compound & symmetry & case & functional & remark & result \\
\hline
monoclinic HfO2 & P2_1/c & titanium–hydrogen defect pair (Ti_Hf–H_i), total magnetic moment 1 μB for q = 0 and 0 μB for q = -1, metastable configuration at q = 0 & DD-r2SCAN & one charge is never the lowest (negative U); a lower electronic state was found; the host also self-traps holes; such values missed their lab check & vertical emission energy if radiative (hole capture at charge -1) 1.51 eV \\
m-ZrO2 & - & nickel-on-zirconium substitution, overall spin moment 1 μB when the defect charge is +1, 2 μB when it is 0 & DD-r2SCAN & the same atoms are lower as another defect; such values missed their lab check & vertical emission energy if radiative (electron capture at charge +1) 3.85 eV \\
wurtzite GaN & P63mc & Li on Ga's site next to interstitial F, net spin 0 μB at charge +1 and 1 μB at charge 0 & HSE06 & the same atoms are lower as another defect; the spin is unsure; may be a broken-symmetry spin state; such energies were too low in their lab check & vertical emission energy if radiative (electron capture at charge +1) 2.05 eV; vertical photoionization energy (hole release from charge +1) 1.16 eV \\
theta-Al2O3 & - & missing aluminum atom, 4-fold O-coordinated Al site, mean distance 1.77 Å, total magnetic moment 2 μB for q = -1 and 1 μB for q = -2, metastable configuration for q = -1 & DD-r2SCAN & such values missed their lab check & vertical emission energy if radiative (electron capture at charge -1) 4.17 eV; vertical photoionization energy (electron release from charge -2) 7.48 eV; vertical emission energy if radiative (hole capture at charge -2) 1.17 eV; vertical photoionization energy (hole release from charge -1) 4.48 eV \\
w-AlN & - & aluminum antisite on the nitrogen site, overall spin moment 3 μB when the defect charge is +1, 2 μB when it is 0 & HISS & such values missed their lab check & vertical emission energy if radiative (electron capture at charge +1) 1.77 eV; vertical photoionization energy (electron release from charge 0) 3.43 eV; vertical emission energy if radiative (hole capture at charge 0) 3.19 eV; vertical photoionization energy (hole release from charge +1) 4.85 eV \\
HfZrO4 & Pc & sulfur-on-oxygen substitution, O position, neighbour shell 1 Hf + 2 Zr averaging 2.11 Å, spin moment 0 μB at q = 0, 1 μB at q = -1, metastable at q = 0 & r2SCAN & the host also self-traps holes; such energies were too low in their lab check & vertical emission energy if radiative (hole capture at charge -1) 3.87 eV \\